{"formula": "LaAu3Zn5", "sg": "P6_3/mmc", "xc": "r²SCAN", "energy of formation [eV per atom]": -0.36}